Within r2SCAN, trigonal NaRhS₂ (P3̄m1) is found to have a lattice constant a of 3.600 Å, a lattice constant c of 6.336 Å, a density of 4.436 g/cm³ and a mean distance to the nearest neighbour of 2.516 Å.
When SiC (phase not stated) is measured, the band gap is 3.0 eV (indirect, at low temperature). hexagonal SiC (P6̄m2) was studied in r2SCAN0, where its calculated band gap equals 3.48 eV.
In3GaAlSb5 (Cm) was studied in PBEsol, where its elastic Debye temperature equals 218.5 K.
InBiS3 (C2/m) was studied in r2SCAN+D3(BJ), where its hole mass (harmonic mean over directions) equals 0.795 m_e.
Within PBEsol, Ru2Cu2Co (Immm) is found to have a volume of 12.0 Å³ per atom.
Within r2SCAN, monoclinic AgAl₂O₃I (Cm) is found to have a mean distance from the O site to its first shell of neighbours of 2.021 Å.
δ-Pd2Al3 (P-3m1) (at 4.5 GPa) was studied in LDA (remark: without LO-TO splitting), where its highest zone-center phonon frequency equals 363 cm⁻¹.
Within MS2, Ni4Al3In5 (P-43m) (remark: doubtful: it includes the strain energy of another functional's geometry) is found to have an energy of mixing from NiIn2 and NiAl2 in the Fm-3m structure of 52.40 meV/atom.